TiNiGe [Pnma, No. 62]; PBE; volume: 14.0 Å³ per atom
Sr₂ZrSnO₆ [P4/m, No. 83], biaxially strained by +1% in the (110) plane, cell otherwise fixed; HSE06@PBE; theoretical smallest direct gap: 5.539 eV
ZnCr2O4 [Fd-3m], +1.2% biaxial strain in the (001) plane; LDA+U (remark: not the ground state); net moment: 0.86 μB per atom
LaInO₂Se [P2/m, No. 10], at 10 GPa; SCAN; theoretical band gap: 0.00 eV
Pd (palladium); rSCAN; density of states within about 0.2 eV of the Fermi level: 2.079 states/eV per atom; mean Fermi velocity: 2.867 10⁵ m/s
LaHg₂ [P6/mmm, No. 191]; PBE (remark: without LO-TO splitting); top optical phonon: 110 cm⁻¹
Ge₂Sb₂S₅, isolated sheet; HSE06; theoretical band gap: 0.98 eV
Cu₃Ga [Pm3̄m, No. 221], same cell size and shape as Ni₃Ga; LDA; density of states within about 0.2 eV of the Fermi level: 0.264 states/eV per atom; mean Fermi velocity: 11.45 10⁵ m/s
SnGe3Si2N8 [Imm2], +1% biaxial strain in the (001) plane; HSE06@PBE; theoretical smallest direct gap: 3.353 eV
W2SeTe3, sheet; PW91 (remark: doubtful); ionization potential: 4.90 eV
LiCuB2C2 [Imm2], +1.6% uniaxial strain along [001]; PBEsol; mean transverse strain: -0.384 %
ReFeAs [P6̄2m, No. 189]; AM05; net moment: 0.08 μB per atom